Relaxed structures from a DFT study of interstitial Ti at the Lomer edge dislocation in Ge (Fd-3m)

They can include metastable forms and reference structures, such as a clean host or a free molecule. Learned potentials proposed many of the starting structures, and made any amorphous part.

The defect in the dipole's cell (Ge560Ti, net moment 2 μB), relaxed in r2SCAN:
561
Lattice="19.962 -20.1924 -2.0262 19.9653 20.1924 1.9898 0 0 16.0607" pbc="T T T"
Ge 20.062 -18.034 -0.017
Ge 18.178 -16.553 -0.018
Ge 22.162 -16.587 -0.021
Ge 20.489 -12.272 -0.019
Ge 24.501 -12.264 -0.024
Ge 16.58 -12.225 -0.015
Ge 12.657 -12.101 -0.012
Ge 14.658 -10.776 -0.013
Ge 18.552 -10.803 -0.016
Ge 22.495 -10.818 -0.022
Ge 26.567 -10.837 -0.026
Ge 8.653 -6.783 -0.008
Ge 12.639 -6.782 -0.012
Ge 16.509 -6.618 -0.014
Ge 20.378 -6.497 -0.019
Ge 24.423 -6.439 -0.024
Ge 32.813 -6.387 -0.029
Ge 28.579 -6.297 -0.027
Ge 10.645 -5.481 -0.01
Ge 6.794 -5.272 -0.008
Ge 14.499 -5.272 -0.012
Ge 18.336 -5.059 -0.017
Ge 22.308 -5.027 -0.02
Ge 30.784 -4.955 -0.031
Ge 26.377 -4.905 -0.024
Ge 34.914 -4.949 -0.032
Ti 29.378 -2.574 -0.031
Ge 9.395 -1.316 -0.01
Ge 11.882 -1.316 -0.01
Ge 5.65 -0.822 -0.004
Ge 15.618 -0.821 -0.015
Ge 1.633 -0.745 -0.002
Ge 19.622 -0.741 -0.017
Ge 23.602 -0.696 -0.02
Ge 37.538 -0.692 -0.036
Ge 33.458 -0.587 -0.033
Ge 27.503 -0.386 -0.021
Ge 19.707 -19.441 1.992
Ge 22.34 -15.153 1.987
Ge 18.36 -15.136 1.99
Ge 20.395 -13.699 1.988
Ge 24.427 -13.731 1.984
Ge 16.509 -13.6 1.99
Ge 10.645 -9.441 1.998
Ge 14.658 -9.436 1.994
Ge 18.551 -9.409 1.992
Ge 22.495 -9.364 1.984
Ge 26.568 -9.332 1.982
Ge 30.617 -9.321 1.977
Ge 8.636 -8.113 2
Ge 12.654 -8.113 1.996
Ge 16.579 -7.988 1.994
Ge 20.476 -7.924 1.99
Ge 24.494 -7.909 1.983
Ge 28.58 -7.813 1.981
Ge 10.64 -4.18 1.998
Ge 6.879 -3.912 2
Ge 14.402 -3.912 1.997
Ge 18.127 -3.644 1.991
Ge 22.064 -3.602 1.99
Ge 35.097 -3.507 1.986
Ge 26.111 -3.45 1.99
Ge 30.915 -3.3 1.951
Ge 8.873 -2.603 1.999
Ge 12.407 -2.604 1.998
Ge 5.212 -2.22 2.004
Ge 16.065 -2.217 1.993
Ge 19.984 -2.148 1.991
Ge 23.944 -2.1 1.995
Ge 37.239 -2.111 1.975
Ge 33.156 -2.009 1.988
Ge 27.937 -1.816 2.001
Ge 8.278 1.975 2.002
Ge 12.999 1.975 1.996
Ge 4.116 2.116 2.006
Ge 17.157 2.119 1.993
Ge 21.169 2.169 1.994
Ge 36.076 2.215 1.974
Ge 25.081 2.272 2.021
Ge 28.829 2.586 1.973
Ge 32.365 2.557 1.967
Ge 10.638 3.248 1.999
Ge 6.309 3.502 2.002
Ge 14.966 3.503 1.996
Ge 19.072 3.609 1.993
Ge 23.026 3.68 2
Ge 26.822 3.893 1.979
Ge 34.37 3.873 1.971
Ge 30.607 4.153 1.972
Ge 8.621 7.84 1.999
Ge 12.672 7.834 1.997
Ge 16.758 7.917 1.994
Ge 20.762 7.925 1.99
Ge 24.669 7.974 1.985
Ge 28.598 8.09 1.981
Ge 10.649 9.346 1.998
Ge 14.694 9.339 1.996
Ge 18.757 9.371 1.992
Ge 22.699 9.394 1.986
Ge 26.596 9.416 1.983
Ge 30.609 9.416 1.979
Ge 24.753 13.573 1.984
Ge 16.886 13.721 1.993
Ge 20.893 13.69 1.989
Ge 22.925 15.13 1.987
Ge 18.966 15.156 1.99
Ge 20.062 -18.033 3.999
Ge 22.163 -16.587 3.995
Ge 18.181 -16.549 3.999
Ge 20.489 -12.271 3.996
Ge 24.502 -12.263 3.992
Ge 16.579 -12.228 3.999
Ge 12.657 -12.104 4.002
Ge 14.658 -10.778 4.001
Ge 18.551 -10.805 3.999
Ge 22.496 -10.817 3.992
Ge 26.568 -10.835 3.99
Ge 8.651 -6.783 4.008
Ge 12.638 -6.782 4.004
Ge 16.508 -6.619 4.003
Ge 20.376 -6.499 3.998
Ge 24.414 -6.444 3.991
Ge 28.563 -6.266 3.964
Ge 32.702 -6.313 3.99
Ge 10.644 -5.481 4.006
Ge 6.79 -5.272 4.008
Ge 14.499 -5.273 4.004
Ge 18.337 -5.061 3.999
Ge 22.308 -5.033 3.995
Ge 34.864 -4.962 3.987
Ge 26.374 -4.932 3.979
Ge 30.667 -4.773 3.961
Ge 9.396 -1.315 4.007
Ge 11.885 -1.315 4.006
Ge 5.648 -0.822 4.012
Ge 15.629 -0.82 4.002
Ge 1.627 -0.745 4.015
Ge 19.648 -0.74 4.001
Ge 23.668 -0.68 4.004
Ge 37.526 -0.689 3.984
Ge 33.44 -0.564 3.986
Ge 27.733 -0.482 4.03
Ge 7.871 0.558 4.01
Ge 13.407 0.559 4.003
Ge 3.776 0.697 4.014
Ge 17.499 0.701 4
Ge 21.527 0.759 4
Ge 35.646 0.824 3.987
Ge 25.524 0.859 4.015
Ge 29.352 1.305 3.983
Ge 31.856 1.271 3.979
Ge 10.641 4.785 4.007
Ge 6.439 4.966 4.009
Ge 14.844 4.964 4.004
Ge 18.906 5.04 4.001
Ge 22.872 5.081 4.008
Ge 34.464 5.242 3.979
Ge 26.744 5.256 3.988
Ge 30.61 5.455 3.982
Ge 8.593 6.32 4.008
Ge 12.69 6.317 4.006
Ge 16.82 6.455 4.004
Ge 20.841 6.507 4.003
Ge 24.733 6.603 3.992
Ge 28.613 6.757 3.987
Ge 32.605 6.757 3.983
Ge 14.715 10.827 4.014
Ge 18.771 10.818 4.002
Ge 22.706 10.786 3.995
Ge 26.6 10.755 3.992
Ge 24.679 12.204 3.992
Ge 12.715 12.339 4.024
Ge 16.777 12.266 4.006
Ge 20.782 12.267 3.998
Ge 23.115 16.547 3.996
Ge 19.169 16.586 4
Ge 21.25 18.038 3.996
Ge 19.699 -19.443 6.005
Ge 22.341 -15.152 6.003
Ge 18.363 -15.132 6.005
Ge 20.398 -13.697 6.003
Ge 24.429 -13.729 6
Ge 16.512 -13.598 6.009
Ge 10.645 -9.442 6.013
Ge 14.656 -9.439 6.01
Ge 18.549 -9.411 6.008
Ge 22.494 -9.366 6.001
Ge 26.572 -9.321 5.992
Ge 30.609 -9.313 5.99
Ge 8.636 -8.114 6.015
Ge 12.654 -8.114 6.012
Ge 16.578 -7.99 6.009
Ge 20.474 -7.927 6.006
Ge 24.491 -7.91 5.998
Ge 28.585 -7.791 5.984
Ge 10.643 -4.179 6.013
Ge 6.874 -3.911 6.015
Ge 14.413 -3.911 6.011
Ge 18.155 -3.643 6.006
Ge 22.13 -3.598 6.002
Ge 26.245 -3.484 5.996
Ge 34.976 -3.496 5.993
Ge 30.625 -3.224 5.975
Ge 8.872 -2.603 6.014
Ge 12.413 -2.604 6.013
Ge 5.201 -2.221 6.019
Ge 16.083 -2.219 6.008
Ge 20.025 -2.151 6.006
Ge 24.042 -2.105 6.003
Ge 37.171 -2.111 5.988
Ge 28.213 -1.957 5.989
Ge 33.004 -1.971 5.991
Ge 8.278 1.975 6.017
Ge 13.002 1.975 6.011
Ge 4.116 2.116 6.021
Ge 17.164 2.118 6.008
Ge 21.18 2.165 6.008
Ge 25.117 2.245 6.017
Ge 36.079 2.22 5.992
Ge 28.833 2.593 5.995
Ge 32.379 2.572 5.986
Ge 10.639 3.248 6.014
Ge 6.309 3.503 6.017
Ge 14.97 3.501 6.011
Ge 19.08 3.606 6.008
Ge 23.05 3.659 6.01
Ge 26.827 3.897 5.997
Ge 34.38 3.885 5.99
Ge 30.613 4.158 5.992
Ge 8.621 7.841 6.015
Ge 12.669 7.836 6.013
Ge 16.759 7.916 6.015
Ge 20.76 7.929 6.008
Ge 24.671 7.974 5.999
Ge 28.601 8.087 5.996
Ge 14.696 9.335 6.021
Ge 10.646 9.35 6.013
Ge 18.755 9.373 6.011
Ge 22.7 9.393 6.002
Ge 26.599 9.414 5.999
Ge 30.611 9.415 5.995
Ge 24.748 13.574 6
Ge 16.862 13.73 6.014
Ge 20.882 13.693 6.007
Ge 22.917 15.13 6.002
Ge 18.949 15.156 6.007
Ge 20.062 -18.033 8.01
Ge 22.162 -16.587 8.008
Ge 18.181 -16.55 8.01
Ge 20.489 -12.272 8.012
Ge 24.505 -12.258 8.007
Ge 16.578 -12.229 8.018
Ge 12.656 -12.105 8.02
Ge 14.657 -10.778 8.018
Ge 18.55 -10.806 8.016
Ge 22.495 -10.817 8.009
Ge 26.572 -10.824 8.005
Ge 8.65 -6.782 8.022
Ge 12.638 -6.782 8.018
Ge 16.511 -6.618 8.016
Ge 20.381 -6.496 8.011
Ge 24.418 -6.444 8.007
Ge 28.558 -6.284 8.003
Ge 32.669 -6.3 8.001
Ge 10.643 -5.48 8.02
Ge 6.787 -5.272 8.022
Ge 14.501 -5.273 8.018
Ge 18.342 -5.061 8.013
Ge 22.318 -5.033 8.01
Ge 34.834 -4.958 7.999
Ge 26.388 -4.944 8.006
Ge 30.614 -4.755 8.002
Ge 9.397 -1.314 8.021
Ge 11.887 -1.316 8.02
Ge 5.645 -0.823 8.026
Ge 15.637 -0.822 8.015
Ge 1.62 -0.746 8.028
Ge 19.663 -0.743 8.013
Ge 23.701 -0.687 8.01
Ge 37.511 -0.692 7.995
Ge 27.807 -0.55 8.006
Ge 33.407 -0.557 7.999
Ge 7.87 0.557 8.024
Ge 13.412 0.557 8.017
Ge 3.772 0.696 8.028
Ge 17.508 0.699 8.013
Ge 21.546 0.752 8.01
Ge 25.574 0.832 8.008
Ge 35.633 0.822 7.996
Ge 29.357 1.302 8.003
Ge 31.853 1.294 8.002
Ge 10.641 4.785 8.022
Ge 6.44 4.967 8.025
Ge 14.844 4.964 8.018
Ge 18.909 5.037 8.015
Ge 22.879 5.076 8.009
Ge 34.467 5.246 8
Ge 26.746 5.258 8.004
Ge 30.615 5.458 8.002
Ge 8.593 6.322 8.023
Ge 12.689 6.318 8.021
Ge 16.823 6.451 8.019
Ge 20.845 6.502 8.012
Ge 24.735 6.604 8.006
Ge 28.616 6.757 8.004
Ge 32.608 6.76 8
Ge 14.698 10.846 8.022
Ge 18.764 10.823 8.017
Ge 22.705 10.787 8.009
Ge 26.6 10.754 8.006
Ge 24.677 12.203 8.007
Ge 16.768 12.269 8.02
Ge 20.778 12.267 8.013
Ge 12.69 12.366 8.023
Ge 23.097 16.548 8.011
Ge 19.122 16.591 8.014
Ge 21.223 18.037 8.011
Ge 19.706 -19.441 10.017
Ge 22.34 -15.153 10.016
Ge 18.36 -15.136 10.021
Ge 20.395 -13.7 10.019
Ge 24.428 -13.729 10.012
Ge 16.509 -13.601 10.027
Ge 10.645 -9.441 10.028
Ge 14.657 -9.436 10.024
Ge 18.55 -9.409 10.022
Ge 22.495 -9.365 10.016
Ge 26.573 -9.321 10.017
Ge 30.61 -9.314 10.013
Ge 8.635 -8.113 10.029
Ge 12.654 -8.113 10.026
Ge 16.579 -7.989 10.023
Ge 20.476 -7.925 10.018
Ge 24.492 -7.909 10.016
Ge 28.585 -7.792 10.022
Ge 10.643 -4.179 10.028
Ge 6.874 -3.911 10.029
Ge 14.413 -3.911 10.026
Ge 18.155 -3.643 10.02
Ge 22.13 -3.598 10.017
Ge 26.245 -3.484 10.016
Ge 34.976 -3.496 10.005
Ge 30.626 -3.226 10.029
Ge 8.872 -2.603 10.028
Ge 12.413 -2.604 10.027
Ge 5.201 -2.221 10.033
Ge 16.083 -2.219 10.022
Ge 20.025 -2.151 10.02
Ge 24.041 -2.105 10.017
Ge 37.171 -2.111 10.001
Ge 28.213 -1.958 10.023
Ge 33.004 -1.971 10.006
Ge 8.278 1.974 10.031
Ge 13.002 1.974 10.024
Ge 4.116 2.116 10.035
Ge 17.164 2.118 10.019
Ge 21.181 2.163 10.014
Ge 25.116 2.246 9.998
Ge 36.079 2.22 10.002
Ge 28.833 2.594 10.01
Ge 32.378 2.572 10.017
Ge 10.639 3.247 10.027
Ge 6.309 3.502 10.031
Ge 14.97 3.5 10.024
Ge 19.082 3.603 10.019
Ge 23.05 3.659 10.01
Ge 26.827 3.897 10.012
Ge 34.38 3.884 10.011
Ge 30.613 4.158 10.012
Ge 8.62 7.844 10.029
Ge 12.666 7.84 10.026
Ge 16.755 7.919 10.023
Ge 20.76 7.927 10.016
Ge 24.671 7.973 10.014
Ge 28.601 8.087 10.013
Ge 14.69 9.341 10.025
Ge 10.643 9.357 10.028
Ge 18.755 9.371 10.02
Ge 22.7 9.393 10.016
Ge 26.599 9.414 10.013
Ge 30.61 9.414 10.011
Ge 24.744 13.575 10.014
Ge 16.843 13.739 10.024
Ge 20.873 13.696 10.019
Ge 22.911 15.13 10.017
Ge 18.935 15.156 10.02
Ge 20.062 -18.033 12.026
Ge 18.178 -16.553 12.027
Ge 22.162 -16.587 12.023
Ge 20.489 -12.272 12.027
Ge 24.501 -12.264 12.02
Ge 16.58 -12.226 12.032
Ge 12.657 -12.102 12.033
Ge 14.658 -10.776 12.032
Ge 18.552 -10.804 12.03
Ge 22.496 -10.817 12.024
Ge 26.568 -10.836 12.019
Ge 8.651 -6.783 12.037
Ge 12.638 -6.782 12.033
Ge 16.509 -6.618 12.031
Ge 20.377 -6.498 12.024
Ge 24.415 -6.443 12.023
Ge 28.564 -6.268 12.042
Ge 32.704 -6.316 12.009
Ge 10.643 -5.48 12.036
Ge 6.79 -5.272 12.037
Ge 14.499 -5.272 12.033
Ge 18.338 -5.06 12.029
Ge 22.309 -5.033 12.025
Ge 34.864 -4.963 12.009
Ge 26.376 -4.931 12.034
Ge 30.669 -4.778 12.04
Ge 9.396 -1.315 12.035
Ge 11.885 -1.316 12.034
Ge 5.648 -0.822 12.04
Ge 15.629 -0.821 12.028
Ge 1.627 -0.745 12.041
Ge 19.648 -0.74 12.024
Ge 23.669 -0.681 12.018
Ge 37.526 -0.689 12.005
Ge 33.439 -0.564 12.012
Ge 27.73 -0.478 11.979
Ge 7.871 0.557 12.038
Ge 13.407 0.558 12.031
Ge 3.776 0.697 12.041
Ge 17.499 0.7 12.026
Ge 21.528 0.758 12.021
Ge 35.646 0.824 12.006
Ge 25.522 0.861 12
Ge 29.352 1.307 12.022
Ge 31.855 1.271 12.024
Ge 10.64 4.785 12.034
Ge 6.439 4.967 12.038
Ge 14.843 4.964 12.03
Ge 18.908 5.037 12.024
Ge 22.873 5.08 12.012
Ge 34.463 5.241 12.022
Ge 26.745 5.255 12.021
Ge 30.61 5.454 12.023
Ge 8.593 6.322 12.036
Ge 12.688 6.318 12.032
Ge 16.822 6.451 12.027
Ge 20.842 6.505 12.021
Ge 24.734 6.602 12.021
Ge 28.613 6.756 12.021
Ge 32.605 6.756 12.018
Ge 14.698 10.845 12.029
Ge 18.765 10.82 12.027
Ge 22.703 10.787 12.022
Ge 26.599 10.755 12.02
Ge 24.676 12.203 12.021
Ge 16.769 12.268 12.027
Ge 20.777 12.267 12.024
Ge 12.691 12.364 12.03
Ge 23.097 16.548 12.025
Ge 19.122 16.591 12.028
Ge 21.223 18.037 12.025
Ge 19.713 -19.441 14.035
Ge 22.34 -15.154 14.032
Ge 18.36 -15.136 14.036
Ge 20.395 -13.7 14.034
Ge 24.427 -13.731 14.029
Ge 16.511 -13.599 14.039
Ge 10.645 -9.44 14.043
Ge 14.657 -9.436 14.039
Ge 18.551 -9.408 14.037
Ge 22.495 -9.364 14.032
Ge 26.568 -9.333 14.027
Ge 30.616 -9.322 14.027
Ge 8.635 -8.113 14.045
Ge 12.654 -8.112 14.041
Ge 16.579 -7.988 14.039
Ge 20.476 -7.924 14.034
Ge 24.493 -7.91 14.03
Ge 28.58 -7.814 14.025
Ge 10.64 -4.18 14.043
Ge 6.879 -3.912 14.045
Ge 14.403 -3.912 14.041
Ge 18.128 -3.644 14.035
Ge 22.066 -3.601 14.03
Ge 35.095 -3.507 14.011
Ge 26.116 -3.448 14.024
Ge 30.912 -3.306 14.049
Ge 8.873 -2.603 14.042
Ge 12.407 -2.604 14.043
Ge 5.212 -2.22 14.048
Ge 16.066 -2.218 14.038
Ge 19.985 -2.147 14.034
Ge 23.947 -2.099 14.027
Ge 37.238 -2.111 14.014
Ge 33.152 -2.012 14.008
Ge 27.935 -1.803 14.012
Ge 8.278 1.975 14.046
Ge 12.998 1.975 14.039
Ge 4.116 2.116 14.05
Ge 17.157 2.119 14.033
Ge 21.169 2.168 14.027
Ge 36.076 2.215 14.019
Ge 25.082 2.271 13.997
Ge 28.829 2.585 14.034
Ge 32.365 2.557 14.037
Ge 10.637 3.248 14.042
Ge 6.309 3.503 14.046
Ge 14.966 3.502 14.038
Ge 19.072 3.608 14.034
Ge 23.027 3.679 14.021
Ge 26.822 3.893 14.03
Ge 34.37 3.873 14.03
Ge 30.607 4.152 14.033
Ge 8.621 7.84 14.044
Ge 12.669 7.836 14.041
Ge 16.759 7.914 14.033
Ge 20.762 7.924 14.031
Ge 24.669 7.974 14.028
Ge 28.598 8.089 14.027
Ge 10.646 9.35 14.043
Ge 14.696 9.334 14.03
Ge 18.757 9.37 14.034
Ge 22.699 9.393 14.029
Ge 26.596 9.415 14.028
Ge 30.609 9.415 14.025
Ge 24.748 13.574 14.028
Ge 16.862 13.729 14.033
Ge 20.882 13.693 14.032
Ge 22.917 15.13 14.032
Ge 18.949 15.155 14.034
Ge 13.401 0.56 16.047
Ge 17.484 0.703 16.044
Ge 21.492 0.765 16.041
Ge 35.651 0.816 16.026
Ge 25.37 0.929 16.04
Ge 31.841 1.231 16.032
Ge 29.311 1.259 16.034
Ge 14.844 4.963 16.047
Ge 18.906 5.039 16.043
Ge 22.875 5.077 16.04
Ge 34.465 5.245 16.03
Ge 26.739 5.257 16.035
Ge 30.611 5.463 16.033
Ge 12.69 6.317 16.049
Ge 16.82 6.455 16.045
Ge 20.842 6.504 16.042
Ge 24.73 6.605 16.037
Ge 28.61 6.758 16.034
Ge 32.607 6.761 16.031
Ge 14.715 10.827 16.038
Ge 18.772 10.817 16.042
Ge 22.706 10.786 16.037
Ge 26.599 10.755 16.036
Ge 24.678 12.204 16.036
Ge 12.715 12.339 16.029
Ge 16.777 12.265 16.041
Ge 20.782 12.267 16.04
Ge 23.115 16.547 16.04
Ge 19.169 16.586 16.042
Ge 21.25 18.038 16.039
Ge 7.871 0.558 16.054
Ge 3.778 0.698 16.058
Ge 10.641 4.784 16.051
Ge 6.439 4.965 16.054
Ge 8.593 6.32 16.052
